Formula  Space group  Method  Remark  Result
Mg2HgZn3Se6 (magnesium mercury zinc selenide)  No. 156  r2SCAN  -  hole mass (harmonic mean over directions) 0.375 m_e
Al1 In1 S1 Si1  No. 9  PBEsol  doubtful  hole mass (harmonic mean over directions) 0.363 m_e
MgZn4Se3Te2  Cm  r2SCAN-L  -  hole mass (harmonic mean over directions) 0.316 m_e
As1 Bi3 Se6  No. 160  r2SCAN-L  -  hole mass (harmonic mean over directions) 0.322 m_e
As4 Ca1 H4 Mg3  No. 3  PBEsol  -  hole mass (harmonic mean over directions) 0.278 m_e; shear modulus (Hill average) 14.17 GPa; Young's modulus (Hill average) 36.01 GPa; Poisson's ratio (Hill average) 0.271; longitudinal speed of sound in a polycrystal 3.776 km/s
Cu2Ga2STe3  C2  LDA  doubtful: the gap is so narrow that the bands may be inverted  hole mass (harmonic mean over directions) 0.140 m_e
Pb2 S1 Se2 Zn1  No. 44  PBEsol  -  hole mass (harmonic mean over directions) 0.535 m_e; shear modulus (Hill average) 14.82 GPa; Young's modulus (Hill average) 39.01 GPa; Poisson's ratio (Hill average) 0.317; longitudinal speed of sound in a polycrystal 2.784 km/s
MgZn3Se2Te2  Pm  AM05  -  hole mass (harmonic mean over directions) 0.238 m_e
AuAlS2 (gold aluminum sulfide)  No. 122  mBJ  doubtful  hole mass (harmonic mean over directions) 1.502 m_e
Pb1 S1 Se1 Zn1  No. 156  mBJ  -  hole mass (harmonic mean over directions) 0.849 m_e
Cl1 F1 Rb1  No. 139  r2SCAN  doubtful  hole mass (harmonic mean over directions) 3.727 m_e
ordered Mg0.5Hg0.5Te  No. 31  rSCAN  -  hole mass (harmonic mean over directions) 0.206 m_e
ordered MgSb0.25As1.75  No. 1  PBEsol  doubtful  hole mass (harmonic mean over directions) 0.562 m_e
Bi1 In1 O6 Sb2  No. 7  PBEsol+D3(BJ)  doubtful  hole mass (harmonic mean over directions) 2.420 m_e
At2 Br3 Cl3 Fr3 I1  No. 8  TASK  doubtful  hole mass (harmonic mean over directions) 1.675 m_e
LiYAuIn  F-43m  HSE06  doubtful: the gap is so narrow that the bands may be inverted  hole mass (harmonic mean over directions) 0.233 m_e
Ag4C2S3O3  Pm  PBEsol  doubtful  hole mass (harmonic mean over directions) 1.091 m_e
Ba2ScAuO6 (barium scandium gold oxide)  No. 225  PBEsol  -  hole mass (harmonic mean over directions) 2.725 m_e; shear modulus (Hill average) 87.58 GPa; Young's modulus (Hill average) 220.3 GPa; elastic constant C11 278.9 GPa; elastic constant C12 88.10 GPa
InSnI3  C2/m  PBEsol  -  hole mass (harmonic mean over directions) 0.383 m_e; shear modulus (Hill average) 6.93 GPa; Young's modulus (Hill average) 17.54 GPa; Poisson's ratio (Hill average) 0.267; longitudinal speed of sound in a polycrystal 2.038 km/s; transverse speed of sound in a polycrystal 1.150 km/s
Al3 As1 Sb2 Se3 Zn3  No. 8  LDA  -  hole mass (harmonic mean over directions) 0.203 m_e; energy of mixing from ZnAlAsSe and ZnAlSbSe in the R3m structure 1.042 meV/atom
B1 Ga1 In1 P3  No. 156  WC  doubtful: the gap is so narrow that the bands may be inverted  hole mass (harmonic mean over directions) 0.180 m_e
C4 K1 N4 Na3  No. 6  PBEsol  doubtful  hole mass (harmonic mean over directions) 8.954 m_e
LiZn2InO4  I-42m  rMS-RPBEl  -  hole mass (harmonic mean over directions) 0.716 m_e
F1 Rb1 S2 Sn1  No. 11  PBEsol  doubtful  hole mass (harmonic mean over directions) 2.550 m_e
CsIrTe2 (cesium iridium telluride)  No. 164  PBEsol  doubtful: two programs disagree under PBEsol  hole mass (harmonic mean over directions) 1.114 m_e
SrCa5Se6  C2/m  PBEsol  -  hole mass (harmonic mean over directions) 0.380 m_e; shear modulus (Hill average) 33.50 GPa; Young's modulus (Hill average) 82.39 GPa; Poisson's ratio (Hill average) 0.230; longitudinal speed of sound in a polycrystal 4.853 km/s
KCd2AlS4  I-42m  PBEsol  doubtful  hole mass (harmonic mean over directions) 0.482 m_e
Y5LaN6 (yttrium lanthanum nitride)  No. 12  r2SCAN  -  hole mass (harmonic mean over directions) 0.423 m_e
Br1 F4 Li1  No. 82  LDA  -  hole mass (harmonic mean over directions) 5.155 m_e
AsB3O6  C2  mTASK  -  hole mass (harmonic mean over directions) 3.630 m_e
Mo1 S1 Se3 W1  No. 31  rVV10  -  hole mass (harmonic mean over directions) 0.929 m_e; shear modulus (Hill average) 33.25 GPa; Young's modulus (Hill average) 82.22 GPa; Poisson's ratio (Hill average) 0.236
SrCaHf2N4 (strontium calcium hafnium nitride)  No. 99  r2SCAN+D3(BJ)-ATM  -  hole mass (harmonic mean over directions) 0.615 m_e